Computed values

| Crystal | System | Functional | Result |
|---|---|---|---|
| La-substituted polar orthorhombic Hf0.5Zr0.5O2 with La on 6.25% of cation sites and 1.56% of the O sites vacant to compensate it | clamped to the polar phase's (001) plane at 0% biaxial strain, in its own lowest orientation, one quasi-random Hf15Zr15La2O63 cell | r2SCAN+rVV10 | ECN of La 6.5; average first-shell bond length of La 2.393 Å; ECN of Hf 6.7; average first-shell bond length of Hf 2.133 Å; ECN of Zr 6.5; average first-shell bond length of Zr 2.141 Å |
| monoclinic (P21/c) HfO2 with La on 6.25% of the cation sites and compensating vacancies on 1.56% of the O sites | clamped to the polar phase's (001) plane at +3% biaxial strain, in its own lowest orientation, one quasi-random Hf30La2O63 cell | r2SCAN+rVV10 | ECN of La 6.1; average first-shell bond length of La 2.357 Å; ECN of Hf 6.5; average first-shell bond length of Hf 2.129 Å; ECN of O 3.3; average first-shell bond length of O 2.138 Å |